* In2PtLi (Fm-3m, cubic): r²SCAN+rVV10 net moment 0.00 μB per atom
* CsC4Bi2Se (P2/m, monoclinic): r2SCAN bulk modulus 43 GPa
* PtPd3Sb4 (P6_3/mmc, hexagonal): r2SCAN shear modulus 33 GPa, Young's modulus 91 GPa
* Y5Os3 (P4/ncc): r2SCAN shear modulus 37 GPa, Young's modulus 98 GPa
* HfMnSi (Pnma), (101) surface: r2SCAN (remark: on (101), next to Hf and Mn) energy of NH3's fragments side by side in r2SCAN -2.46 eV
* Ir4Cu4BiBa7O24 (P1, triclinic): r²SCAN+U density 8.01 g/cm³, energy above competing phases 27 meV/atom
* Bi6SrBa (Fm-3m, cubic): r²SCAN+rVV10 density 9.46 g/cm³, energy above competing phases 47 meV/atom, cohesive energy 2.96 eV/atom, states at Fermi level 0.50 per eV per atom
* Ba3MgTiWO9 (P63mc): r2SCAN net moment 0.00 μB per atom
* Al3PtNi2 (Cmmm, orthorhombic), (041) facet, spin polarisation off: r2SCAN surface energy 1.84 J/m²
* SrLaRu2O6 (Pmn21), (010) surface: r2SCAN work function 4.32 eV
* CeTh3O8 (C2/m): r2SCAN net moment 0.00 μB per atom
* Co4Zr3Si4 (Immm, orthorhombic): LDA shear modulus 115 GPa, Young's modulus 290 GPa
* Nb12In5O32 (P2/m, monoclinic): r2SCAN volume 15.5 Å³ per atom
* ZnRa2TeO6 (Fm-3m, cubic): r2SCAN shear modulus 38 GPa, Young's modulus 104 GPa
* AlCoO3 (R3c, rhombohedral): r²SCAN0 net moment 0.00 μB per atom
* PdBaSi (P2_13, cubic), (110) facet: RPBE adsorption energy of N by RPBE -0.57 eV, adsorption energy of N2 by RPBE -0.09 eV, adsorption energy of N less that of N2 by RPBE -0.48 eV